Calculated properties

| formula | system | functional | remark | reactive adsorption energy from the gas (negative if exothermic) [eV] |
|---|---|---|---|---|
| OH adsorbed on β-Si3N4(0001) with 6.0 Si-H and 6.0 NH per nm² | coverage 0.67 per nm², reacted: its O on 1 Si, H came loose from the slab, and in the surface 1 Si-H bond opened | HSE06-D3//r²SCAN+rVV10 | not checked against measurements; other products may be lower | -1.71 |
| SiHMe3 adsorbed on bare monoclinic HfO2(001) | coverage 0.95 per nm², reacted: split into SiC3H9 (on Hf and O) and H (on Hf), 1 Si-H bond opened | r²SCAN+rVV10 | not checked against measurements; the surface is metastable, as it has a lower form; other products may be lower | -2.36 |
| acetic acid adsorbed on bare 4H-SiC(11-20) | coverage 0.93 per nm², reacted: split into C2H3O2 (on C and Si) and H (on C), 1 O-H bond opened | r²SCAN+rVV10 | this method missed its lab check; other products may be lower | -5.38 |
| CF$_{2}$ on clean α-Al$_{2}$O$_{3}$(1-102) | coverage 0.82 per nm², reacted: split into CF (on Al and O) and F (on Al), 1 C-F bond opened | RPBE-D3//r²SCAN+rVV10 | not checked against measurements; other products may be lower | -3.42 |
| SiH2(NEt2)2 adsorbed on bare Pd(111) | coverage 0.61 per nm², reacted: split into SiC8H21N2 (on Pd) and H (on Pd), 1 Si-H bond opened | rev-vdW-DF2 | the same calculation in r2SCAN+rVV10 missed its lab check; other products may be lower | -3.35 |
| Zr(NEtMe)4 adsorbed on GaN(0001), with OH on three in four of the top Ga atoms and H2O on the rest | coverage 0.95 per nm², reacted: ZrC12H34N4 (with H2 from the surface, on O) | RPBE-D3//r²SCAN+rVV10 | not checked against measurements; the slab has an unscreened polarization field; the surface is metastable, as it has a lower form; other products may be lower | -1.91 |
| F$_{2}$ adsorbed on bare wurtzite-phase ZnO(10-10) | coverage 0.75 per nm², reacted: split into 2 × F (on Zn), 1 F-F bond opened | rev-vdW-DF2//r²SCAN+rVV10 | not checked against measurements; the gap nearly closes, so it's sensitive to the cell and method | -3.65 |
| ClF$_{3}$* on bixbyite Y$_{2}$O$_{3}$(111) fluorinated with 3.1 bridging F per nm² | coverage 0.52 per nm², reacted: split into F2Cl (on Y) and F (on Y), 1 Cl-F bond opened | r²SCAN+rVV10 | not checked against measurements; other products may be lower | -4.49 |
| CF2 adsorbed on AlN(10-10), with one F on each top Al and one H on each top N | coverage 1.08 per nm², reacted: CF3 (with F from the surface, on Al) | HSE06-D3//r²SCAN+rVV10 | not checked against measurements; other products may be lower | -0.52 |
| Hhfac (enol tautomer)/clean MgO(100) | coverage 0.71 per nm², reacted: split into C5HO2F6 (on Mg) and H (on O), 1 O-H bond opened | HSE06-D3//r²SCAN+rVV10 | not checked against measurements; other products may be lower | -2.12 |
| atomic N on the α-cristobalite SiO$_{2}$(101) surface carrying 4.9 OCH$_{3}$ per nm² | coverage 0.61 per nm², reacted: NH2 (with H2 from the surface, on C) | ωB97M-V//r²SCAN+rVV10 | not checked against measurements; other products may be lower | -3.28 |
| BCl$_{3}$ on GaAs(110) where each outermost Ga holds one OH and each outermost As holds one H | coverage 0.74 per nm², reacted: split into BOHCl2 (with OH from the surface, unbound) and Cl (on Ga), 1 B-Cl bond opened | HSE06-D3//r²SCAN+rVV10 | not checked against measurements; the surface is metastable, as it has a lower form; other products may be lower | -2.41 |
| SiMe2Cl2 adsorbed on bare monoclinic ZrO2(-111) | coverage 0.75 per nm², reacted: split into SiC2H6Cl (on O and Zr) and Cl (on Zr), 1 Si-Cl bond opened | ωB97M-V//r²SCAN+rVV10 | not checked against measurements; other products may be lower | -2.99 |
| SiH2(NEt2)2 adsorbed on bare β-Ga2O3(010) | coverage 0.49 per nm², reacted: split into SiC8H21N2 (on Ga and O) and H (on Ga), 1 Si-H bond opened | ωB97M-V//r²SCAN+rVV10 | not checked against measurements; the surface is metastable, as it has a lower form; other products may be lower | -4.04 |